Simulation summary

Formula & Space group & Theory & Remark & Magnetic moment per atom [Bohr magnetons per atom] \\
\hline
tetragonal BaPtH₃ & I4/mmm & r²SCAN+rVV10 & - & 0.00 \\
Zn$_{7}$Be$_{2}$As$_{6}$ & P-1 & DFT (r2SCAN) & - & 0.00 \\
Sr3BiGaHf4Ge3O20 & C2 & DFT (r2SCAN) & - & 0.00 \\
RhPtTe$_{3}$ & P6$_{3}$mc & r²SCAN+D3 & - & 0.00 \\
NiMg$_{2}$O$_{3}$ & C2/m & r²SCAN+U & - & 0.00 \\
Sb$_{2}$S$_{3}$ & R-3m & r²SCAN+D4 & - & 0.00 \\
Rh$_{3}$Bi$_{3}$O$_{11}$ & Pn-3 & DFT (PBEsol) & the magnetic order is undecided & 0.06 \\
SnPtSe$_{4}$ & P-3m1 & HSE06+D3 & - & 0.00 \\
Ga$_{2}$ZnSiN$_{4}$ & I-42m & r²SCAN+rVV10 & - & 0.00 \\
Co$_{4}$FeMn$_{3}$ & P4/mmm & DFT (r2SCAN) & - & 2.14 \\
Cs2Sn2O3 & R-3m & DFT (r2SCAN) & - & 0.00 \\
BaBiO2Br & Pnma & r²SCAN+rVV10 & - & 0.00 \\
Fe$_{7}$Mn$_{6}$ & R-3m & DFT (r2SCAN) & - & 0.00 \\
Ru$_{2}$ZrY$_{4}$N & C2/c & DFT (r2SCAN) & - & 0.00 \\
PtNiSe$_{2}$Br$_{2}$ & P-3m1 & r²SCAN+rVV10 & the magnetic order is undecided & 0.33 \\
Bi$_{2}$AlRh$_{3}$ & P6$_{3}$/mcm & DFT (r2SCAN) & - & 0.00 \\